| crystal | space group | system | theory | remark | formation energy [eV/atom] |
|---|---|---|---|---|---|
| rhombohedral YSc$_3$In$_3$N$_7$ | R3m, No. 160 | - | PBE | doubtful: it includes the strain energy of another functional's geometry | -0.9 |
| Zr5AuSn3 | P63/mcm | - | PET-OMat-S (machine-learned potential) | - | -0.6 |
| MnPdGe | P-62m | - | PBE | doubtful: it includes the strain energy of another functional's geometry | -0.2 |
| scheelite hafnium germanate | - | - | PBEsol | - | -2.7 |
| Ge5SiP6 | Cm | sheet, 1 layer | PET-OMat-S+D3(BJ) (machine-learned potential) | - | 0.0 |
| hexagonal Zr$_5$CuSn$_3$ | P6$_3$/mcm, No. 193 | - | PET-OMat-S (machine-learned potential) | - | -0.6 |
| orthorhombic TaNbAsP | Imm2, No. 44 | - | PW91 | doubtful: it includes the strain energy of another functional's geometry | -0.8 |
| LaYO3 | C2/m | - | r²SCAN | - | -3.8 |
| Ga5P2As3 | Imm2 | - | r²SCAN | - | -0.5 |
| hexagonal Zr$_6$CoAlSb | P$\bar{6}$2m, No. 189 | - | PBEsol | - | -0.5 |
| cubic Cd$_4$SnSiO$_8$ | F$\bar{4}$3m, No. 216 | - | BLYP | - | -1.5 |
| WMoTe4 | Pmn21 | sheet, 1 layer | PBE+D3(BJ) | - | 0.0 |
| monoclinic In$_3$Ga$_3$As$_2$P$_3$Sb | Pm, No. 6 | - | PBE | - | -0.2 |
| rhombohedral ordered Si$_{2.5}$Ge$_{0.5}$N$_4$ | R$\bar{3}$m, No. 166 | - | PBE | doubtful | -0.7 |
| orthorhombic CaZnCu$_4$ | Cmmm, No. 65 | - | PET-MAD-S 1.6 (machine-learned potential) | - | -0.2 |
| tetragonal digallium pentatelluride (Ga$_2$Te$_5$) | I4/m, No. 87 | - | PET-MAD-S 1.6 (machine-learned potential) | - | -0.3 |
| monoclinic Sc$_3$In$_2$GaN$_6$ | C2/m, No. 12 | - | optB88-vdW | doubtful: it includes the strain energy of another functional's geometry | -1.2 |
| In5GaP6 | Pm | - | MACE-MPA-0+D3(BJ) (machine-learned potential) | - | -0.2 |
| SnGe | Fmmm | - | PBE | - | 0.1 |
| tetragonal SnPbSeS | I$\bar{4}$m2, No. 119 | - | PET-OMAD-S (machine-learned potential) | - | -0.5 |
| monoclinic ZrVAs$_2$Cl$_2$ | Pm, No. 6 | sheet, number of layers: 1 | LDA | doubtful: it includes the strain energy of another functional's geometry | -0.8 |
| Al3Ga3AsP5 | Cm | - | PBE | doubtful: it includes the strain energy of another functional's geometry | -0.5 |
| InSn2 | P21 | - | MACE-MPA-0 (machine-learned potential) | - | 0.0 |
| La2GaAlO6 | R-3 | - | LDA | - | -3.4 |
| trigonal rubidium hexafluorohafnate (Rb$_2$HfF$_6$) | P$\bar{3}$m1, No. 164 | - | PET-MAD-S 1.6 (machine-learned potential) | - | -3.7 |
| orthorhombic ordered K$_4$Sb$_{0.5}$P$_{2.5}$ | Amm2, No. 38 | - | PET-MAD-S 1.6 (machine-learned potential) | - | -0.5 |
| orthorhombic magnesium diselenite (MgSe$_2$O$_5$) | Pbcn, No. 60 | - | r²SCAN | doubtful: it includes the strain energy of another functional's geometry | -1.5 |
| Ge2Sc2SeTe4 | Cm | - | PBEsol | - | -0.7 |
| rhombohedral SnCdTe$_2$ | R$\bar{3}$m, No. 166 | - | LDA | - | -0.3 |
| MgZrTiO5 | Amm2 | - | LAK | doubtful: it includes the strain energy of another functional's geometry | -3.4 |
| rhombohedral GeBiSbSe$_4$ | R3m, No. 160 | - | LDA | doubtful: it includes the strain energy of another functional's geometry | -0.3 |
| orthorhombic SnSi$_2$Ge$_3$ | Pmn2$_1$, No. 31 | - | PET-OMAD-S (machine-learned potential) | - | 0.0 |